Within DFT-PBEsol, the band of the Si-H stretch of SiH bonded to Ge (one mode per cell) at the reacting site after the step SiH3* → SiH* + H2(g) (at two bonded surface atoms (Ge-SiH3 and Ge-H)) on H/Si(110) (H-capped everywhere but the reacting site) (supercell cross-section 1.3 nm²) (remark: not checked against measurements; the product may have lower forms) is found to have an out-of-plane IR intensity per cell of 5.7 km/mol. The band of the rock of CH3 bonded to C (mixed with the wag of CH2 bonded to C and Si; one mode per cell) at the reacting site after the step O-H* + Si(nPr)(OMe)3 → O-Si(nPr)(OMe)2* + MeOH on α-cristobalite SiO2(101) surface with 4.9 single silanol groups per nm² (supercell cross-section 1.6 nm²) was studied in DFT-PBEsol (remark: not checked against measurements; the product may have lower forms), where its out-of-plane IR intensity per cell equals 0.4 km/mol.